First-principles data

Crystal; Symmetry; Case; Functional; Remark; Result
NbW3S2Se6; Cm; +1.6% biaxial strain in the (001) plane, other dimensions held; GGA-PBE; doubtful: the average over energy may be far from the value at the Fermi level itself, and can even change the other way; density of states within about 0.4 eV of the Fermi level 0.270 states/eV per atom
tetragonal Co2PtNi9; P4/mmm, No. 123; -; RPBE; -; "density of states within about 0.4 eV of the Fermi level 1.339 states/eV per atom; spin polarisation near the Fermi level -67.63 %; largest spin moment on one atom 1.823 μB"
tetragonal BaLaC12; P4/mmm, No. 123; -; DFT-LDA; -; density of states within about 0.4 eV of the Fermi level 0.692 states/eV per atom
orthorhombic Ti3MoSi8; C222, No. 21; +0.5% biaxial strain in the (001) plane; GGA-PBEsol; -; "density of states within about 0.4 eV of the Fermi level 0.319 states/eV per atom; energy relative to the unstrained cell 0.632 meV/atom; mean in-plane stress, positive in tension 1.792 GPa"